Calculated properties

crystal	space group	case	method	remark	result
hexagonal Ti2Cu3Al	P63/mmc	-	MACE-MPA-0 (machine-learned potential)	-	C44 48.22 GPa; isotropic Poisson ratio (VRH) 0.306; longitudinal sound velocity vl (polycrystalline) 5.869 km s⁻¹; polycrystalline shear wave velocity 3.104 km s⁻¹; elastic Debye temperature θD 426.6 K
tetragonal Pd5CuIn4	P4/mmm	-	r2SCAN	-	average DOS within approximately ±0.2 eV of the Fermi level 0.347 states/eV per atom
4H-lead iodide	-	atomically thin sheet, 2L	r2SCAN+D3(BJ)	-	IP 6.58 eV
Pd2Te	-	(001) thin film, approximately 12 Å thick	LDA	-	E_vac − EF 4.77 eV
tetragonal La2Ni2Ag	P4/mbm	(101) surface, film 11.8 angstroms in thickness	PBEsol	-	E_surf 1.20 J/m^2
HPbOI	-	atomically thin sheet	r2SCAN+rVV10	-	IP 5.96 eV
trigonal CsInBiH	P3m1	(11-20) surface, film 9.5 angstroms in thickness	HSE06	-	computed band gap Eg 1.57 eV
monoclinic Sr2CuP2O8	C2/m	(001) surface, film 18.8 angstroms in thickness	PBEsol	not the ground state	IP 5.36 eV
TaNbO5	Cc	Re substituting for Ta, 1 in 4	r2SCAN	-	substitution energy 5.67 eV
tetragonal Sc5SbTe4	I4/m	(001) surface, film 8.7 angstroms in thickness	HSE06	-	computed band gap Eg 0.00 eV
orthorhombic Sr2CaIr	Pnma	point defect Co_Ir, 1/8 substitution	r2SCAN	-	lattice constant a 7.884 angstrom; unit-cell edge length b 9.875 angstrom; lattice parameter c 6.932 angstrom; mean dopant-site bond length (CN = 8) 3.178 angstrom; relative change in volume per atom 0.310 %
cubic HfZrRuCo	F-43m	(110) surface, film 4.5 angstroms in thickness	r2SCAN	-	total magnetic moment per atom 0.06 μB/atom
HfSnSSe3	-	point defect V_Se^{0} (site 3 of 3) in a sheet, 24 atoms per supercell	HISS	doubtful	electron affinity 5.05 eV
monoclinic V4Rh	C2/m	(010) surface, film 4.1 angstroms in thickness	SevenNet-l3i5 (machine-learned potential)	-	E_surf 2.14 J/m^2
L21 MnCo2Al	-	point defect Ru_Co, 1/16 substitution	N12	-	average DOS within approximately ±0.4 eV of the Fermi level 0.682 states/eV per atom; spin polarisation of the electronic states near the Fermi level 68.70 %; total spin moment per cell 31.11 μ_B; max. atomic spin moment ms 2.542 μ_B
trigonal HfP2O6F2	P-3m1	atomically thin sheet, 3L	HSE06+D3	-	computed band gap Eg 6.77 eV
rhombohedral BaCuZn2	R3m	(11-20) surface, film 4.3 angstroms in thickness	r2SCAN	-	E_vac − EF 2.74 eV
Fr2AgTlI6	Fm-3m	-	PBEsol	-	average DOS within approximately ±0.4 eV of the Fermi level 0.460 states/eV per atom
tetragonal Cs2InF5	P4/mmm	point defect V_F^{0} (5-fold site), 32-site supercell, all Δμ = 0 relative to the elemental phases	PBEsol	-	formation energy E_f 4.86 eV
orthorhombic SrSc2S4	Cmcm	-	MACE-MPA-0 (machine-learned potential)	-	B0 67 GPa
Hf5Nb3CN7	Pm	-	LDA	-	average DOS within approximately ±0.4 eV of the Fermi level 0.372 states/eV per atom
monoclinic Mg2Ge2PSb3	C2	-	PBEsol	-	polycrystalline shear wave velocity 2.129 km s⁻¹; elastic Debye temperature θD 232.5 K
rhombohedral Ag8Cu	R-3	(0001) surface, film 13.8 angstroms in thickness	LDA	-	average DOS within approximately ±0.2 eV of the Fermi level 0.316 states/eV per atom
Nb2Ru3Al	P4/mmm	-	PET-OMat-S (machine-learned potential)	-	C44 85.50 GPa; isotropic Poisson ratio (VRH) 0.338; longitudinal sound velocity vl (polycrystalline) 5.899 km s⁻¹; polycrystalline shear wave velocity 2.916 km s⁻¹; elastic Debye temperature θD 392.9 K